Simulation summary

Crystal; Symmetry; System; Functional; Remark; Result
MnSrBaO4; I4mm; -; MS-PBEl; doubtful; hole mass (harmonic mean over directions) 1.663 m_e
C8H32B6CrO2; P21/c; at 4.5 GPa; TASK; "not the ground state; doubtful: the run may have ended in a false, metastable or unconverged electronic or spin state"; "hole mass (harmonic mean over directions) 9.057 m_e; largest spin moment on one atom 2.110 μB"